DFT results

## ordered Cd₀.₅Zn₀.₅Sn₀.₅Ge₀.₅Se₂ (Pm, no. 6)
DFT (r2SCAN) results
mean distance from the Se site to its first shell of neighbours: 2.662 Å

## BiSbSe₃ (P2₁/m, no. 11)
hybrid DFT (HSE06) results
mean distance from the Se site to its first shell of neighbours: 2.947 Å

## V₂Se₅ (P2₁/m, no. 11)
r2SCAN+D3(BJ) results
mean distance from the Se site to its first shell of neighbours: 2.423 Å

## Mg₂BeSe₃ (Cc, no. 9)
hybrid DFT (HSE06) results
mean distance from the Se site to its first shell of neighbours: 2.266 Å

## MgWSe₄ (C2/c, no. 15)
r2SCAN+rVV10 results
mean distance from the Se site to its first shell of neighbours: 2.508 Å

## SrSe₂ (C2/c, no. 15)
hybrid DFT (HSE06) results
mean distance from the Se site to its first shell of neighbours: 2.413 Å

## LaHSe₂ (P2₁/m, no. 11)
DFT (r2SCAN) results
mean distance from the Se site to its first shell of neighbours: 2.704 Å